Relaxed structures from a DFT study of Ru on Al's site in Al4Sb3As (P-43m)

They can include metastable forms and reference structures, such as a clean host or a free molecule. Learned potentials proposed many of the starting structures, and made any amorphous part.

A periodic cell (Al47As12RuSb36, charge +1), relaxed in r2SCAN+rVV10:
96
Lattice="6.0351 12.0703 6.0351 6.0351 6.0351 -12.0703 -6.0351 12.0703 -6.0351" pbc="T T T"
Al 1.414 16.682 -13.533
Sb 3.009 15.112 -12.089
As -0.007 18.096 -12.052
Sb 3.011 21.116 -12.055
Al 4.613 10.608 -10.655
Al 1.446 13.514 -10.629
Al -1.463 16.641 -10.614
Al 4.581 16.661 -10.624
Al 1.443 19.544 -10.608
Al 4.591 22.695 -10.615
Sb 6.13 8.98 -9.128
Sb 3.043 12.055 -9.064
Sb 6.033 15.093 -9.057
Sb 6.031 21.117 -9.053
Sb 3.014 24.136 -9.053
Sb 6.032 27.147 -9.056
Sb -0.014 15.079 -9.031
Sb 3.015 18.1 -9.047
Sb -0.002 21.117 -9.049
Al 4.613 7.451 -7.496
Al 1.458 10.605 -7.499
Al 7.512 10.626 -7.478
Al -1.458 13.486 -7.459
Al 4.593 13.518 -7.489
Al 1.449 16.651 -7.477
Al 7.476 16.662 -7.482
Al 4.584 19.55 -7.481
Al 1.447 22.687 -7.481
Al 7.478 22.69 -7.485
Al 4.586 25.579 -7.48
Sb 3.042 9.043 -6.051
As 0.02 12.061 -6.044
As 6.036 12.06 -6.047
Sb 3.022 15.082 -6.038
Sb 9.049 15.088 -6.045
As -0.009 18.095 -6.036
As 6.031 18.102 -6.034
Sb 3.014 21.117 -6.036
Sb 9.044 21.12 -6.034
As 6.035 24.134 -6.034
Sb -3.089 15.016 -5.94
Al 1.444 7.478 -4.591
Al -1.46 10.645 -4.622
Al 4.595 10.615 -4.588
Ru -4.641 13.458 -4.644
Al 1.463 13.509 -4.593
Al 7.487 13.512 -4.588
Al 10.614 16.646 -4.569
Al -1.441 16.663 -4.56
Al 4.589 16.652 -4.589
Al 1.448 19.548 -4.583
Al 7.477 19.547 -4.589
Al 4.588 22.684 -4.59
Sb -3.09 12.162 -3.094
Sb 3.007 6.02 -2.992
Sb -0.017 9.075 -3.026
Sb 3.025 12.064 -3.022
Sb 0.016 15.082 -3.026
Sb 6.036 15.082 -3.023
Sb 3.019 18.101 -3.021
Sb 9.048 18.103 -3.019
Sb -0.009 21.123 -3.022
Sb 6.031 21.114 -3.021
Sb 3.018 24.137 -3.023
Al -1.463 7.488 -1.464
Al 1.448 10.626 -1.456
Al 4.59 13.514 -1.452
Al 1.467 22.681 -1.457
Al 1.417 4.572 -1.423
Al 4.583 7.483 -1.443
Al -1.444 13.548 -1.446
Al 7.481 16.649 -1.448
Al 1.456 16.66 -1.444
Al 4.591 19.544 -1.449
Al -1.439 19.556 -1.44
As -0.004 6.054 -0.006
Sb 3.014 9.057 -0.004
As -0.013 12.064 -0.015
As 6.037 12.067 -0.005
Sb 3.018 15.081 -0.005
Sb 9.049 15.079 -0.004
As -0.002 18.096 -0.003
As 6.037 18.098 -0.001
Sb 3.015 21.111 -0.003
Al 1.445 7.496 1.444
Al 4.588 10.627 1.44
Al 1.439 13.523 1.438
Al 7.481 13.511 1.443
Al 4.585 16.655 1.442
Al 1.446 19.543 1.446
Sb 3.015 6.05 3.013
Sb 3.009 12.062 3.008
Sb 6.036 15.085 3.008
Sb 3.012 18.095 3.012
Al 4.57 13.538 4.571
As 6.032 12.073 6.031

A periodic cell (Al47As12RuSb36, charge -2, atomic moments summing to 2 μB), relaxed in r2SCAN+rVV10:
96
Lattice="6.0351 12.0703 6.0351 6.0351 6.0351 -12.0703 -6.0351 12.0703 -6.0351" pbc="T T T"
Sb 0.005 15.107 -15.093
Al 1.488 16.693 -13.548
Sb 3.038 9.049 -12.068
Sb -3.016 15.087 -12.072
Sb 3.015 15.078 -12.084
As 0.002 18.109 -12.089
Sb 3.02 21.129 -12.096
Al 4.62 10.596 -10.581
Al 1.453 13.521 -10.626
Al 4.586 16.645 -10.635
Al -1.435 16.669 -10.636
Al 1.451 19.558 -10.648
Al 4.58 22.687 -10.634
Sb 3.039 6.038 -9.056
Sb 6.098 9.007 -9.101
Sb 0.001 9.052 -9.054
Sb 3.003 12.063 -9.059
Sb -0.005 15.082 -9.069
Sb 6.032 15.078 -9.057
Sb 3.02 18.107 -9.066
Sb 6.042 21.127 -9.056
Sb 3.021 24.145 -9.053
Sb -3.019 12.073 -9.034
Al 4.619 7.527 -7.511
Al 1.435 10.634 -7.472
Al 7.432 10.604 -7.501
Al 4.572 13.509 -7.487
Al -1.475 13.563 -7.453
Al 7.486 16.646 -7.488
Al 1.444 16.654 -7.504
Al 4.591 19.552 -7.49
Al 1.446 22.692 -7.487
Al 7.498 22.684 -7.473
Al 4.602 25.601 -7.492
As 0.011 18.106 -6.056
Sb 3.003 9.047 -6.043
Sb -3.021 9.071 -6.033
As -0.018 12.074 -6.035
As 6.017 12.072 -6.026
Sb -3.065 15.042 -5.974
Sb 3.008 15.087 -6.038
Sb 9.04 15.07 -6.028
As 6.041 18.103 -6.036
Sb 3.026 21.128 -6.036
As 6.038 24.138 -6.039
Al 1.446 7.486 -4.585
Al 4.568 10.619 -4.594
Ru -4.636 13.474 -4.637
Al 1.423 13.523 -4.586
Al 7.466 13.511 -4.588
Al -1.465 16.639 -4.641
Al 4.584 16.657 -4.591
Al 10.636 16.669 -4.627
Al 1.448 19.545 -4.606
Al 7.499 19.554 -4.586
Al 4.584 22.707 -4.577
Al -1.477 10.658 -4.548
Sb -3.067 12.137 -3.069
Sb 0.005 3.014 -2.999
Sb 3.013 6.029 -3.034
Sb -0.01 9.044 -3.023
Sb 6.034 9.053 -3.029
Sb 3.007 12.072 -3.017
Sb -0.025 15.093 -3.018
Sb 6.036 15.094 -3.012
Sb -3.018 18.074 -3.02
Sb 3.019 18.11 -3.016
Sb 0.009 21.105 -3.033
Al 4.585 7.475 -1.464
Al 1.438 10.61 -1.45
Al -1.471 13.474 -1.472
Al 1.438 16.651 -1.458
Al 7.496 16.672 -1.453
Al -1.463 19.545 -1.465
Al 1.491 4.562 -1.417
Al -1.437 7.471 -1.44
Al 4.582 13.517 -1.446
Al 4.58 19.566 -1.436
Al 1.411 22.703 -1.437
As 0.002 6.017 0.001
Sb 3.015 9.042 -0.005
As 0 12.062 -0.001
As 6.036 12.069 0.003
Sb 3.016 15.092 0.004
As -0.002 18.108 -0.004
As 6.033 18.103 0
Al 1.45 7.458 1.45
Al 4.583 10.611 1.449
Al 1.442 13.505 1.439
Al 1.448 19.565 1.446
Al 7.487 13.52 1.462
Al 4.6 16.648 1.46
Sb 3.01 12.073 3.007
Sb 3.018 18.104 3.015
Al 4.605 13.479 4.602
As 6.025 12.055 6.022

A periodic cell (Al47As12RuSb36, atomic moments summing to 0.7 μB), relaxed in r2SCAN+rVV10:
96
Lattice="6.0351 12.0703 6.0351 6.0351 6.0351 -12.0703 -6.0351 12.0703 -6.0351" pbc="T T T"
Sb -0.002 15.102 -15.096
Al 1.442 16.705 -13.553
As -0.001 12.075 -12.067
Sb 3.008 15.111 -12.092
As 0 18.101 -12.06
Sb 3.031 21.129 -12.053
Al 4.636 10.579 -10.639
Al 1.454 13.515 -10.622
Al -1.45 16.649 -10.614
Al 4.584 16.658 -10.626
Al 1.454 19.552 -10.62
Al 4.594 22.703 -10.607
Al 7.482 25.596 -10.619
Sb 6.179 8.981 -9.12
Sb -0.001 9.054 -9.053
Sb 3.05 12.043 -9.068
Sb 6.03 15.082 -9.06
Sb 9.03 18.094 -9.074
Sb 9.049 24.141 -9.053
Sb -3.023 12.068 -9.043
Sb -0.016 15.073 -9.029
Sb 3.019 18.103 -9.049
Sb 0.004 21.115 -9.047
Sb 6.039 21.124 -9.047
Sb 3.019 24.147 -9.043
Al 4.633 7.466 -7.52
Al 1.46 10.613 -7.489
Al 7.504 10.617 -7.479
Al 4.592 13.508 -7.486
Al 1.452 16.647 -7.481
Al 7.473 16.652 -7.486
Al 10.593 19.54 -7.506
Al 4.588 19.553 -7.479
Al 1.45 22.691 -7.478
Al 7.484 22.697 -7.474
Al 4.592 25.601 -7.482
Al -1.476 13.505 -7.438
Sb 3.046 9.034 -6.056
As 12.014 18.075 -6.077
Sb 3.014 3.018 -6.032
As 0 6.038 -6.03
Sb -3.027 9.067 -6.033
As 0.018 12.066 -6.037
As 6.032 12.054 -6.038
Sb 3.025 15.08 -6.034
Sb 9.029 15.069 -6.041
As 0.008 18.096 -6.037
As 6.035 18.102 -6.033
Sb 3.021 21.123 -6.032
Sb 9.051 21.116 -6.038
Sb -3.071 15.021 -5.887
Ru -4.657 13.428 -4.666
Al 1.453 7.478 -4.583
Al 4.592 10.609 -4.588
Al -1.475 10.668 -4.597
Al 1.456 13.517 -4.582
Al 7.475 13.503 -4.585
Al 10.596 16.642 -4.603
Al -1.43 16.659 -4.568
Al 4.592 16.655 -4.584
Al 1.454 19.546 -4.588
Al 7.482 19.551 -4.585
Al 4.585 22.698 -4.581
Sb -3.064 12.215 -3.071
Sb 3.007 6.007 -2.985
Sb -0.019 9.073 -3.028
Sb 3.026 12.065 -3.019
Sb 0.025 15.097 -3.005
Sb 6.039 15.085 -3.017
Sb -3.007 18.106 -3.011
Sb 3.028 18.111 -3.014
Sb 9.052 18.1 -3.021
Sb -0.005 21.109 -3.034
Al -1.451 7.484 -1.452
Al 1.449 10.621 -1.453
Al 1.429 22.684 -1.46
Al 1.44 4.541 -1.397
Al 4.59 7.473 -1.443
Al -1.429 13.537 -1.435
Al 4.592 13.517 -1.446
Al 1.466 16.669 -1.436
Al 7.482 16.66 -1.445
Al -1.445 19.557 -1.443
Al 4.587 19.565 -1.438
As 0.003 6.041 0
Sb 3.015 9.046 -0.006
As 0 12.064 -0.004
As 6.037 12.068 0.003
Sb 3.025 15.087 0.007
As 0.003 18.108 0.005
Al 4.584 10.617 1.442
Al 1.438 13.521 1.44
Al 1.456 7.478 1.452
Al 7.483 13.516 1.454
Al 4.594 16.659 1.456
Sb 6.032 15.08 3.024

A periodic cell (Al23As6RuSb18, net moment 1 μB), relaxed in HSE06:
48
Lattice="-6.0351 -6.0351 6.0351 -6.0351 6.0351 6.0351 -6.0351 0 -12.0703" pbc="T T T"
Sb -9.07 -0.026 -9.009
Al -7.464 1.456 -7.516
Al -10.635 -1.481 -7.412
Sb -9.038 3.033 -6.053
As -12.075 0.019 -6.015
As -6.038 0.024 -6.04
Sb -9.07 -3.059 -5.901
Ru -10.664 -4.674 -4.687
Al -13.483 -1.476 -4.577
Al -7.455 -1.425 -4.564
Al -10.608 1.471 -4.575
Al -4.602 1.487 -4.588
Sb -11.942 -3.099 -3.101
Sb -15.063 -0.024 -2.992
Sb -9.032 0.022 -3.015
Sb -3.046 0.017 -3.034
Sb -12.083 3.034 -3.002
Al -10.579 -1.464 -1.471
Al -10.631 4.65 -1.489
Al -4.577 -1.439 -1.441
Al -13.523 1.453 -1.416
Al -7.478 1.477 -1.444
Sb -9.028 -3.006 0.016
As -12.04 -0.005 -0.022
As -6.032 0.014 0.006
As -0.087 -0.024 -0.01
Sb -9.056 3.068 -0.031
Al -13.537 -1.397 1.428
Al -10.6 1.467 1.428
Al -1.498 -1.474 1.469
Al -7.465 -1.441 1.471
Al -4.584 1.444 1.478
Al -7.497 4.602 1.455
Sb -12.093 -2.971 3.017
Sb -6.03 -3.027 3.044
Sb -9.047 0.015 3.016
Sb -15.123 0.143 2.961
Sb -12.039 3.027 3.019
Sb -6.05 3.023 3.017
Al -7.528 -4.58 4.575
Al -10.617 -1.434 4.592
Al -13.492 1.478 4.599
Al -7.49 1.46 4.595
Al -4.604 4.589 4.596
Sb -9.062 -3.011 6.049
As -12.073 0.006 6.047
Sb -9.079 2.999 6.047
Al -10.614 1.429 7.514

A periodic cell (Al23As6RuSb18, charge -1), relaxed in HSE06 with forces of up to 0.11 eV/Å left:
48
Lattice="-6.0351 -6.0351 6.0351 -6.0351 6.0351 6.0351 -6.0351 0 -12.0703" pbc="T T T"
Sb -9.079 -0.027 -8.998
Al -7.441 1.496 -7.558
Al -10.591 -1.52 -7.37
As -6.039 0.033 -6.071
Sb -9.031 3.04 -6.054
As -12.067 -0.002 -6.008
Sb -9.082 -3.097 -5.812
Ru -10.685 -4.795 -4.767
Al -7.448 -1.428 -4.601
Al -10.603 1.471 -4.579
Al -4.605 1.486 -4.623
Al -13.45 -1.512 -4.539
Sb -11.865 -3.165 -3.165
Sb -3.064 0.015 -3.062
Sb -15.041 -0.031 -2.973
Sb -9.027 0.009 -3.021
Sb -12.075 3.035 -2.999
Al -10.607 -1.494 -1.506
Al -7.479 1.476 -1.455
Al -10.595 4.69 -1.532
Al -4.57 -1.452 -1.446
Al -13.532 1.486 -1.378
As -0.197 -0.059 -0.07
Sb -9.02 -2.997 0.002
As -12.036 -0.012 -0.027
As -6.032 0.007 -0.002
Sb -9.07 3.061 -0.044
Al -10.607 1.463 1.428
Al -7.457 -1.451 1.471
Al -1.506 -1.477 1.47
Al -13.557 -1.363 1.452
Al -4.585 1.434 1.472
Al -7.499 4.582 1.452
Sb -12.091 -2.973 2.997
Sb -9.042 0.009 3.021
Sb -15.102 0.23 2.958
Sb -12.047 3.03 3.019
Sb -6.039 3.016 3.021
Sb -6.016 -3.025 3.056
Al -7.554 -4.578 4.555
Al -10.621 -1.445 4.597
Al -7.477 1.45 4.608
Al -13.47 1.458 4.615
Al -4.624 4.605 4.614
Sb -9.06 -3.008 6.061
As -12.057 -0.006 6.071
Sb -9.084 2.98 6.058
Al -10.603 1.411 7.536

A periodic cell (Al23As6RuSb18, charge -2, net moment 3 μB), relaxed in HSE06:
48
Lattice="-6.0351 -6.0351 6.0351 -6.0351 6.0351 6.0351 -6.0351 0 -12.0703" pbc="T T T"
Sb -9.028 0.015 -9.07
Al -10.556 -1.447 -7.464
Al -7.456 1.511 -7.514
As -6.026 0.021 -6.059
Sb -9.082 -3.032 -5.984
As -12.061 -0.004 -6.031
Sb -9.05 3.025 -6.029
Ru -10.66 -4.624 -4.628
Al -7.493 -1.444 -4.643
Al -10.615 1.465 -4.583
Al -4.578 1.452 -4.613
Al -13.489 -1.452 -4.526
Sb -12.008 -3.031 -3.045
Sb -6.066 -3.007 -3.012
Sb -15.086 0.012 -2.992
Sb -9.053 -0.015 -3.02
Sb -3.021 0.002 -3.038
Sb -12.065 3.025 -3.02
Sb -6.026 3.008 -3.027
Al -4.578 -1.467 -1.461
Al -10.672 -1.441 -1.45
Al -7.49 1.446 -1.459
Al -10.585 4.611 -1.475
Al -13.539 1.511 -1.416
Sb -9.046 -3.004 -0.021
As -12.087 0.022 0.022
As -6.03 -0.008 -0.01
Sb -9.067 3 0.007
Al -4.56 1.444 1.425
Al -7.479 -1.463 1.453
Al -13.549 -1.421 1.492
Al -10.64 1.454 1.472
Al -7.485 4.561 1.45
Sb -6.028 -3.003 3.043
Sb -9.052 -0.004 3.025
Sb -15.118 0.05 2.996
Sb -6.018 2.991 3
Al -7.466 -4.625 4.594
Al -10.615 -1.467 4.598
Al -13.535 1.405 4.578
Al -7.474 1.447 4.596
Al -4.61 4.587 4.597
Sb -9.018 -3.009 6.036
Sb -9.067 2.995 6.049
As -6.045 6.013 6.014
As -12.063 -0.01 6.055
Al -10.629 1.44 7.515
Al -7.465 4.589 7.45

A periodic cell (Al23As6RuSb18, charge +3, net moment 2 μB), relaxed in HSE06:
48
Lattice="-6.0351 -6.0351 6.0351 -6.0351 6.0351 6.0351 -6.0351 0 -12.0703" pbc="T T T"
Al -7.511 -1.469 -10.59
Sb -9.057 -0.021 -9.027
Al -7.481 1.402 -7.467
As -6.037 0.001 -6.02
Sb -9.022 3.022 -6.043
As -12.065 6.019 -6.029
Sb -9.149 -3.103 -5.933
Ru -10.666 -4.649 -4.648
Al -10.63 1.472 -4.589
Al -7.455 -1.421 -4.541
Al -4.614 1.457 -4.548
Sb -11.937 -3.115 -3.114
Sb -15.062 -0.03 -3.027
Sb -9.063 0.018 -3.036
Sb -3.025 -0.001 -3.005
Sb -12.089 3.026 -2.992
Al -16.618 -1.463 -1.457
Al -10.553 -1.423 -1.414
Al -4.593 -1.437 -1.439
Al -13.503 1.396 -1.446
Al -7.468 1.46 -1.44
Al -10.668 4.615 -1.446
Sb -9.055 -3.063 0.02
As -12.043 -0.005 -0.01
As -6.037 0.003 -0.004
Sb -9.034 3.059 -0.033
Al -13.499 -1.422 1.413
Al -7.465 -1.429 1.448
Al -10.576 1.461 1.415
Al -7.483 4.62 1.444
Al -4.609 1.442 1.466
Sb -15.166 0.111 2.932
Sb -12.088 -2.982 3.031
Sb -6.032 -3.047 3.013
Sb -9.047 0.001 3.009
Sb -12.048 2.991 2.991
Sb -6.051 3.035 3.015
Al -7.497 -4.568 4.589
Al -10.607 -1.436 4.593
Al -4.663 -1.428 4.599
Al -13.46 1.48 4.625
Al -7.492 1.468 4.577
As -12.057 -0.005 6.039
As -6.041 0.037 6.037
Sb -9.064 3.02 6.032
Sb -9.059 -3.036 6.052
Al -7.453 -1.445 7.43
Al -10.603 1.439 7.478

A periodic cell (Al23As6RuSb18, charge -3, net moment 2 μB), relaxed in HSE06:
48
Lattice="-6.0351 -6.0351 6.0351 -6.0351 6.0351 6.0351 -6.0351 0 -12.0703" pbc="T T T"
Sb -9.026 0.021 -9.053
Al -7.433 1.56 -7.547
Al -10.527 -1.464 -7.428
As -6.034 0.043 -6.078
As -12.056 -0.005 -6.02
Sb -9.039 3.043 -6.025
Sb -9.14 -3.088 -5.896
Ru -10.714 -4.754 -4.711
Al -7.498 -1.448 -4.68
Al -10.608 1.477 -4.578
Al -4.583 1.462 -4.637
Al -13.456 -1.477 -4.495
Sb -11.915 -3.101 -3.12
Sb -3.038 0.008 -3.059
Sb -6.081 -3.002 -3.009
Sb -15.054 0.011 -2.97
Sb -9.051 -0.025 -3.026
Sb -12.058 3.041 -3.006
Al -10.703 -1.451 -1.471
Al -4.575 -1.474 -1.469
Al -7.495 1.445 -1.466
Al -10.564 4.654 -1.494
Al -13.549 1.55 -1.375
Sb -9.041 -2.989 -0.03
As -12.086 0.032 0.027
As -6.027 -0.01 -0.016
Sb -9.072 3.004 0.001
Al -4.56 1.433 1.427
Al -7.476 -1.462 1.455
Al -13.569 -1.379 1.517
Al -10.645 1.463 1.479
Al -7.485 4.549 1.459
Sb -12.063 -3.019 3.005
Sb -6.012 -2.994 3.048
Sb -9.049 0 3.032
Sb -15.14 0.136 2.975
Sb -6.01 2.983 3.006
Al -7.483 -4.607 4.574
Al -10.613 -1.47 4.608
Al -13.524 1.387 4.596
Al -7.468 1.446 4.61
Al -4.606 4.6 4.606
Sb -9.014 -3.009 6.047
As -6.125 5.98 5.951
As -12.049 -0.02 6.083
Sb -9.072 2.99 6.062
Al -10.612 1.423 7.537
Al -7.466 4.6 7.465

A periodic cell (Al23As6RuSb18, charge -1, net moment 2 μB), relaxed in HSE06:
48
Lattice="-6.0351 -6.0351 6.0351 -6.0351 6.0351 6.0351 -6.0351 0 -12.0703" pbc="T T T"
Sb -9.052 -0.023 -9.027
Al -7.499 1.478 -7.471
Al -10.577 -1.511 -7.42
Sb -9.016 -3.115 -5.958
As -12.056 -0.025 -6.018
As -6.046 0.015 -6.038
Sb -9.068 3.039 -6.025
Ru -10.689 -4.605 -4.651
Al -7.477 -1.463 -4.604
Al -10.614 1.456 -4.581
Al -4.597 1.468 -4.599
Al -13.471 -1.502 -4.539
Sb -12.009 -3.091 -2.987
Sb -6.026 -3.006 -3.008
Sb -15.066 -0.02 -3.009
Sb -9.052 -0.019 -3.021
Sb -3.034 0.005 -3.041
Sb -12.062 3.037 -3.033
Al -13.496 1.468 -1.457
Al -7.492 1.456 -1.465
Al -10.623 4.668 -1.509
Al -10.633 -1.462 -1.442
Al -4.569 -1.455 -1.447
Sb -9.035 -3.004 0.01
As -12.054 0.017 -0.001
As -6.033 0.002 -0.01
Sb -9.071 3.053 -0.043
Al -13.558 -1.381 1.449
Al -1.451 -1.44 1.429
Al -10.615 1.474 1.443
Al -7.492 4.575 1.443
Al -7.466 -1.45 1.464
Al -4.572 1.429 1.451
Sb -15.129 0.164 2.95
Sb -12.094 -2.988 3.001
Sb -6.023 -3.023 3.038
Sb -9.047 0.009 3.019
Sb -6.034 2.997 3
Al -7.491 -4.61 4.577
Al -10.615 -1.457 4.591
Al -7.468 1.439 4.603
Al -13.509 1.457 4.594
Al -4.611 4.587 4.58
Sb -9.038 -3.023 6.04
As -12.068 -0.005 6.043
Sb -9.057 2.998 6.05
As -6.061 6.014 6
Al -10.612 1.432 7.505

A periodic cell (Al23As6RuSb18, charge +1, net moment 2 μB), relaxed in HSE06:
48
Lattice="-6.0351 -6.0351 6.0351 -6.0351 6.0351 6.0351 -6.0351 0 -12.0703" pbc="T T T"
Sb -9.069 -0.042 -9.016
Al -7.467 1.421 -7.511
Al -10.661 -1.486 -7.423
Sb -9.029 3.025 -6.059
As -12.072 0.021 -6.023
As -6.034 0.017 -6.033
Sb -9.082 -3.04 -5.869
Ru -10.704 -4.677 -4.702
Al -13.484 -1.481 -4.618
Al -10.615 1.465 -4.577
Al -4.603 1.483 -4.581
Al -7.437 -1.419 -4.536
Sb -11.911 -3.061 -3.083
Sb -15.058 -0.041 -3.007
Sb -9.034 0.028 -3.016
Sb -3.046 0.002 -3.037
Sb -12.094 3.027 -2.987
Al -10.643 4.647 -1.484
Al -10.547 -1.442 -1.435
Al -4.577 -1.446 -1.44
Al -13.527 1.416 -1.413
Al -7.467 1.472 -1.444
Sb -9.026 -3.018 0.027
As -12.035 -0.001 -0.009
As -6.032 0.001 -0.004
Sb -9.052 3.066 -0.045
Al -13.533 -1.398 1.414
Al -10.583 1.467 1.429
Al -7.494 4.598 1.443
Al -7.455 -1.45 1.463
Al -4.594 1.431 1.468
Sb -12.097 -2.968 3.012
Sb -6.023 -3.042 3.03
Sb -9.041 -0.002 3.01
Sb -15.129 0.167 2.958
Sb -12.031 3.014 3.016
Sb -6.055 3.011 3
Al -7.525 -4.583 4.561
Al -10.611 -1.444 4.588
Al -13.471 1.489 4.619
Al -7.492 1.454 4.581
Al -4.595 4.558 4.568
Sb -9.063 -3.032 6.046
As -12.064 -0.006 6.041
Sb -9.073 2.992 6.036
As -6.123 5.969 5.989
Al -10.605 1.424 7.498
Al -7.534 4.541 7.5

A periodic cell (Al23As6RuSb18, charge +1), relaxed in HSE06:
48
Lattice="-6.0351 -6.0351 6.0351 -6.0351 6.0351 6.0351 -6.0351 0 -12.0703" pbc="T T T"
Al -7.497 -1.463 -10.581
Sb -9.063 -0.026 -9.016
Al -7.467 1.418 -7.49
Sb -9.029 3.01 -6.051
As -12.058 -6.026 -6.016
Sb -9.105 -3.086 -5.958
As -12.069 0.021 -6.031
As -6.043 -0.006 -6.022
Ru -10.655 -4.633 -4.641
Al -13.484 -1.47 -4.619
Al -10.614 1.462 -4.581
Al -4.603 1.463 -4.566
Al -7.481 -1.455 -4.549
Sb -11.982 -3.097 -3.09
Sb -15.061 -0.032 -3.03
Sb -9.044 0.014 -3.019
Sb -3.015 0.013 -3.005
Sb -12.084 3.01 -2.994
Al -16.626 -1.459 -1.452
Al -10.567 -1.459 -1.453
Al -10.655 4.611 -1.461
Al -4.583 -1.442 -1.443
Al -13.528 1.416 -1.438
Al -7.475 1.466 -1.444
Sb -9.045 -3.033 0.015
As -12.052 -0.012 -0.024
As -6.029 0.01 0.004
Sb -9.048 3.054 -0.025
Al -13.525 -1.424 1.412
Al -10.598 1.454 1.422
Al -7.492 4.607 1.448
Al -7.472 -1.444 1.452
Al -4.586 1.446 1.474
Sb -15.157 0.087 2.945
Sb -12.092 -2.982 3.018
Sb -6.031 -3.026 3.013
Sb -9.043 0.01 3.01
Sb -12.042 3.01 3.011
Sb -6.047 3.037 3.019
Al -7.493 -4.554 4.588
Al -4.625 -1.472 4.623
Al -10.615 -1.436 4.579
Al -13.503 1.48 4.589
Al -7.488 1.463 4.585
Sb -9.068 -3.015 6.042
As -12.074 0.003 6.029
Sb -9.048 3.027 6.04
Al -10.609 1.442 7.484

A periodic cell (Al23As6RuSb18, charge -2, net moment 1 μB), relaxed in HSE06:
48
Lattice="-6.0351 -6.0351 6.0351 -6.0351 6.0351 6.0351 -6.0351 0 -12.0703" pbc="T T T"
Sb -9.065 0.001 -9.009
Al -7.49 1.546 -7.505
Al -10.554 -1.523 -7.395
As -6.097 0.019 -6.052
As -12.052 -0.02 -6.01
Sb -9.071 3.09 -6.014
Sb -9.141 -3.201 -5.888
Ru -10.668 -4.871 -4.638
Al -7.535 -1.508 -4.645
Al -10.615 1.484 -4.577
Al -4.637 1.468 -4.635
Al -13.433 -1.535 -4.518
Sb -11.92 -3.197 -3.103
Sb -3.081 0.002 -3.09
Sb -6.043 -3.002 -3.006
Sb -15.008 -0.012 -2.992
Sb -9.062 -0.026 -3.03
Sb -12.057 3.089 -3.032
Al -10.676 -1.499 -1.492
Al -4.574 -1.455 -1.455
Al -7.505 1.461 -1.478
Al -10.597 4.709 -1.499
Al -13.509 1.537 -1.418
Sb -9.048 -2.986 0.008
As -12.054 0.024 -0.014
As -6.039 0.014 -0.018
Sb -9.078 3.045 -0.032
Al -1.437 -1.364 1.422
Al -7.474 -1.436 1.459
Al -13.567 -1.325 1.487
Al -4.582 1.437 1.456
Al -10.621 1.467 1.452
Al -7.489 4.563 1.454
Sb -12.097 -2.98 2.994
Sb -6.015 -2.995 3.028
Sb -9.042 0.019 3.038
Sb -6.019 3.015 3.027
Sb -15.041 0.221 3.07
Al -7.565 -4.568 4.493
Al -10.619 -1.456 4.602
Al -7.461 1.454 4.624
Al -13.437 1.462 4.689
As -6.161 -5.969 5.904
Sb -9.044 -3.013 6.047
As -12.016 -0.011 6.11
Sb -9.045 3.027 6.069
Al -10.565 1.438 7.544
Al -10.653 -1.374 10.634

A periodic cell (Al23As6RuSb18, charge +2, net moment 3 μB), relaxed in HSE06:
48
Lattice="-6.0351 -6.0351 6.0351 -6.0351 6.0351 6.0351 -6.0351 0 -12.0703" pbc="T T T"
Sb -9.067 -0.046 -9.02
Al -7.481 1.409 -7.502
Sb -9.027 3.028 -6.059
As -12.074 0.027 -6.022
As -6.031 0.02 -6.04
Sb -9.087 -3.072 -5.871
Ru -10.676 -4.681 -4.689
Al -10.616 1.471 -4.585
Al -4.613 1.479 -4.571
Al -7.429 -1.395 -4.536
Sb -11.89 -3.103 -3.085
Sb -15.058 -0.047 -3.004
Sb -9.04 0.036 -3.023
Sb -3.051 0 -3.034
Sb -12.1 3.023 -3.001
Al -10.665 4.634 -1.487
Al -10.545 -1.42 -1.428
Al -4.59 -1.436 -1.443
Al -13.509 1.402 -1.429
Al -7.469 1.474 -1.44
Sb -9.05 3.075 -0.051
Sb -9.036 -3.036 0.021
As -12.034 -0.001 -0.006
As -6.035 0.008 -0.004
Al -13.523 -1.408 1.409
Al -10.579 1.473 1.421
Al -7.497 4.604 1.442
Al -7.452 -1.433 1.461
Al -4.603 1.434 1.474
Sb -6.031 -3.056 3.028
Sb -12.093 -2.966 3.027
Sb -9.046 0.001 3.007
Sb -15.117 0.176 2.976
Sb -12.041 3.007 3.002
Sb -6.059 3.021 3.002
Al -7.528 -4.594 4.566
Al -4.652 -1.465 4.631
Al -10.605 -1.437 4.599
Al -13.445 1.486 4.635
Al -7.49 1.46 4.579
Al -4.594 4.563 4.575
Sb -9.087 2.991 6.024
As -6.118 5.977 6
Sb -9.056 -3.042 6.052
As -12.056 -0.01 6.053
Al -7.447 -1.471 7.448
Al -10.599 1.422 7.496
Al -7.539 4.542 7.488

A periodic cell (Al23As6RuSb18, charge +2, net moment 1 μB), relaxed in HSE06:
48
Lattice="-6.0351 -6.0351 6.0351 -6.0351 6.0351 6.0351 -6.0351 0 -12.0703" pbc="T T T"
Al -7.506 -1.466 -10.585
Sb -9.069 -0.026 -9.022
Al -7.487 1.406 -7.488
Sb -9.151 -3.116 -5.958
As -12.073 0.035 -6.03
As -6.043 -0.007 -6.033
Sb -9.026 3.018 -6.048
As -12.061 6.029 -6.024
Ru -10.67 -4.648 -4.636
Al -10.62 1.474 -4.587
Al -4.617 1.46 -4.566
Al -7.459 -1.438 -4.546
Sb -11.957 -3.113 -3.074
Sb -15.062 -0.031 -3.017
Sb -9.048 0.021 -3.035
Sb -3.02 0.015 -3.009
Sb -12.091 3.012 -2.995
Al -16.625 -1.467 -1.456
Al -4.589 -1.435 -1.452
Al -10.661 4.603 -1.46
Al -10.56 -1.431 -1.444
Al -13.504 1.407 -1.431
Al -7.47 1.467 -1.444
Sb -9.05 -3.051 0.006
As -12.04 -0.006 -0.012
As -6.027 0.011 -0.006
Sb -9.047 3.056 -0.031
Al -13.51 -1.423 1.407
Al -7.459 -1.43 1.447
Al -10.581 1.457 1.424
Al -7.494 4.607 1.446
Al -4.597 1.444 1.473
Sb -12.086 -2.977 3.029
Sb -6.031 -3.035 3.015
Sb -9.044 0.002 3.011
Sb -15.172 0.096 2.956
Sb -12.04 3 3.001
Sb -6.048 3.042 3.014
Al -7.49 -4.564 4.588
Al -10.607 -1.432 4.594
Al -4.641 -1.445 4.623
Al -13.473 1.475 4.601
Al -7.489 1.471 4.578
As -12.064 -0.003 6.04
Sb -9.06 3.025 6.03
Sb -9.056 -3.027 6.053
Al -7.452 -1.448 7.444
Al -10.602 1.441 7.485
